Calculated properties

Compound, Space group, System, Method, Defect formation energy [eV]
Ti4Mn2N, "Fd-3m, #227", "neutral V_Mn defect, Mn-rich", r²SCAN, 1.20
InSbS3, "Pnma, #62", "neutral V_S defect, 4c site (0.31, 0.25, 0.21), under S-rich conditions", r²SCAN+rVV10, 2.06
half-Heusler ScNiSb, "F-43m, #216", "neutral V_Ni defect, Ni-rich", r²SCAN, 1.03
D022 TaPd3, -, "neutral V_Ta defect, Ta-rich", r²SCAN, 2.70
Nb5Ge3, I4/mcm, "neutral Nb vacancy, site 4c at 0 0 0, Nb-rich", r²SCAN, 1.98
Ge3Si2O(PO4)6, "P-31c, #163", "neutral V_O defect, O-rich chemical potentials, position 12i, (x, y, z) = (0.14, 0.47, 0.31)", r²SCAN, 4.39
NiAs-type RhBi, P63/mmc, "neutral Rh vacancy, Rh-rich", r²SCAN, 0.25
Bi6TeO12, "R-3, #148", "neutral V_O defect, 18f site at (0.04, 0.17, 0.88), O-rich conditions", r²SCAN, 2.39
Sr5In3, "I4/mcm, #140", "neutral V_In defect, 8h position, fractional coordinates 0.39, 0.89, 0, under indium-rich conditions", r²SCAN, 1.18
Y3Rh3Ga8, "Immm, #71", "neutral V_Ga defect, 8l Wyckoff site, x = 0, y = 0.37, z = 0.33, gallium-rich", r²SCAN, 1.61
BaIrIn4, "Pmma, #51", "neutral V_In defect, 2f site (0.25, 0.5, 0.06), under In-rich conditions", r²SCAN, 1.36
SrCuSeF, "P4/nmm, #129", "neutral V_Se defect, Se-rich", r²SCAN, 2.93